First-principles data

Q: What does HSE06 + spin-orbit coupling give for electrons in YBi2InO6 in P21/c?
A: The Seebeck coefficient at 300 K and a carrier concentration of 1e+18 cm⁻³ is -620 uV/K, the Seebeck coefficient at 300 K and a carrier concentration of 1e+19 cm⁻³ is -422 uV/K, the Seebeck coefficient at 300 K and a carrier concentration of 1e+20 cm⁻³ is -227 uV/K and the Seebeck coefficient at 300 K and a carrier concentration of 1e+21 cm⁻³ is -63 uV/K.